Q: What does AM05 give for Ga3AlSbAs3 (Pmm2)?
A: The calculated band gap is 0.27 eV.